First-principles data

intermetallic Al3NiRu (space group P3m1) by HSE06 → electronic DOS in a window of about ±0.2 eV centered on the Fermi energy 0.504 states/eV per atom, Hill shear modulus 64.87 GPa, isotropic Young's modulus in the Voigt–Reuss–Hill (VRH) scheme 169.8 GPa, elastic modulus C11 222.9 GPa, elastic modulus C12 97.13 GPa, elastic modulus C13 101.9 GPa
intermetallic Co2Pd2Cu3 (space group Imm2), -1% [100] uniaxial strain by PBEsol → V/N 12.1 Å3/atom
TiMn2Fe5 (space group I4/mmm), at 2.5 GPa by PBEsol (remark: doubtful) → lattice constant a 3.457 Å, unit-cell parameter c 14.44 Å, crystal density 8.407 g cm⁻³, average distance from each atom to its closest neighbor 2.398 Å, minimum distance from Ti to its nearest neighbors 2.445 Å, longest Ti bond length in the first coordination shell 2.590 Å
Ag2ZnSnS4 (space group Aem2) by PBEsol → crystal density 4.907 g cm⁻³, average distance from each atom to its closest neighbor 2.378 Å, lattice constant a 8.058 Å, unit-cell edge length b 7.985 Å, unit-cell parameter c 11.11 Å [measured: Ag2ZnSnS4 (pirquitasite, I-4): density = 4.822 g/cm³ (calculated from X-ray cell, X-ray diffraction)]
2H delafossite CuAlO2, biaxially strained by +0.5% in the (10-10) plane by PBEsol+DMFT → long-time d-shell moment in the paramagnet (maximum over sites) 0.000 μB, instantaneous d-shell moment (maximum over sites) 0.360 μB
Al7P2As3Sb2 (space group Cm) by PBEsol → enthalpy of formation -0.35 eV/atom
TlNa2AgO2 (space group I4/mmm) by MACE-MPA-0 (machine-learned potential) → Hill shear modulus 17.78 GPa, isotropic Young's modulus in the Voigt–Reuss–Hill (VRH) scheme 46.12 GPa, elastic modulus C11 64.66 GPa, elastic modulus C12 14.68 GPa, elastic modulus C13 27.51 GPa, elastic modulus C33 76.78 GPa
intermetallic MgZr8 (space group P6/mmm) by PBEsol (remark: without LO-TO splitting) → highest Γ-point phonon frequency 232 cm⁻¹
HfMoSe3Te (space group P3m1) by vdW-DF2 → enthalpy of formation -0.73 eV/atom
niobium tungsten selenide NbWSe5 (space group P21/m) by r2SCAN+rVV10 → lattice constant a 9.457 Å, unit-cell edge length b 3.446 Å, unit-cell parameter c 10.25 Å, crystal density 7.238 g cm⁻³, average distance from each atom to its closest neighbor 2.510 Å, ∠(a, c) of the conventional cell 112.7 °
ScAs3Se4Te2 (space group Cm) by rev-vdW-DF2 → crystal density 5.453 g cm⁻³, average distance from each atom to its closest neighbor 2.625 Å, lattice constant a 19.40 Å, unit-cell edge length b 3.877 Å, unit-cell parameter c 6.856 Å, ∠(a, c) of the conventional cell 96.83 °
gold mercury indium sulfide AuHg2InS4 (space group Cm) by r2SCAN → reflectivity R(λ = 589 nm) 24.07 %, refractive index at 589 nm 2.811, k at 589 nm 0.535, refractive index at 193 nm 2.130, k at 193 nm 1.395